Computed values

alpha-Ga2O3 in R-3c, C on Ga's site | HSE06 (remark: this method missed its lab check) | highest stable charge: 1 e | lowest stable charge: 0.00 e
cubic BN, C_N center | r²SCAN with HSE06 band edges (remark: a further charge may be stable; this method missed its lab check) | highest stable charge: 0.00 e | lowest stable charge: -1 e
AlIn3As4 in P-43m, cubic, Cu_In center, ordered alloy | r²SCAN+rVV10 with HSE06 band edges (remark: this method missed its lab check) | highest stable charge: 0.00 e | lowest stable charge: -2 e
anosovite-type Ta3N5, B_i center | HSE06 (remark: a lower state may be missing; this method missed its lab check) | highest stable charge: 3 e | lowest stable charge: 0.00 e
m-HfO2, P_i center | DD-RSH-CAM (remark: a lower state may be missing; this method missed its lab check) | highest stable charge: 5 e | lowest stable charge: -3 e
tausonite (TiSrO3), Ga_Sr center | r²SCAN with HSE06 band edges (remark: this method missed its lab check) | highest stable charge: 1 e | lowest stable charge: -1 e
GaInZnO4 in R3m, rhombohedral, P_Ga center | HSE06 (remark: a further charge may be stable) | highest stable charge: 2 e | lowest stable charge: 0.00 e
free-standing 2H-MoSe2 monolayer with Y at the Mo site | HSE06 (remark: a further charge may be stable) | highest stable charge: 0.00 e | lowest stable charge: -2 e
As2Se3 in C2/m, monoclinic, Hf_As center, at the 4i position with 6 Se nearest neighbours at 2.68 Å on average | r²SCAN+rVV10 with HSE06 band edges (remark: this method missed its lab check) | highest stable charge: 1 e | lowest stable charge: -1 e
HfZrO4 in P21, P on Hf's site, an ordered alloy | HSE06 (remark: this method missed its lab check) | highest stable charge: 1 e | lowest stable charge: -1 e
zinc-blende InP in F-43m, Si on P's site | r²SCAN+rVV10 with HSE06 band edges (remark: a further charge may be stable; this method missed its lab check) | highest stable charge: 0.00 e | lowest stable charge: -1 e
monoclinic ZrO2, K_Zr center | DD-RSH-CAM (remark: the carriers may be the host's own; a charge may not be stable; a further charge may be stable) | highest stable charge: 1 e
β-SiC, Cr_i center | HSE06 (remark: a lower state may be missing; a charge may not be stable; a further charge may be stable; this method missed its lab check) | highest stable charge: 3 e
MgO, Cr_Mg center | HSE06 (remark: this method missed its lab check) | highest stable charge: 2 e | lowest stable charge: 0.00 e
2H-WSe2, Cr_W center | r²SCAN+rVV10 with HSE06 band edges (remark: a lower state may be missing; this method missed its lab check) | highest stable charge: 0.00 e
zinc-blende BAs, Ti_i center | DD-RSH-CAM (remark: a lower state may be missing; a charge may not be stable; this method missed its lab check) | highest stable charge: 2 e
α-Al2O3 in R-3c, interstitial Li | r²SCAN with HSE06 band edges (remark: a lower state may be missing) | highest stable charge: 1 e | lowest stable charge: 0.00 e
GaSb, Zn_Ga center | HSE06 (remark: not checked against measurements) | highest stable charge: 0.00 e | lowest stable charge: -1 e
GaAs, Ir_Ga center | r²SCAN with HSE06 band edges (remark: a charge may not be stable) | highest stable charge: 2 e
trigonal Te in P3121, interstitial Cr | DD-RSH-CAM (remark: a lower state may be missing; a charge may not be stable; a further charge may be stable; this method missed its lab check) | highest stable charge: 2 e
tetragonal TiBaO3, Rh_Ti center | r²SCAN with HSE06 band edges (remark: the perfect host is probably unstable at 0 K; a further charge may be stable) | highest stable charge: 2 e | lowest stable charge: -2 e
InAs, Cd_In center | HSE06 (remark: this method missed its lab check) | highest stable charge: 0.00 e | lowest stable charge: -1 e
wurtzite CdS in P6_3mc, hexagonal, Fe_i center | r²SCAN+rVV10 with HSE06 band edges (remark: a lower state may be missing; a further charge may be stable) | highest stable charge: 2 e | lowest stable charge: 0.00 e
zinc-blende GeSi, Li_Ge center | HSE06 (remark: a charge may not be stable) | highest stable charge: 1 e | lowest stable charge: -3 e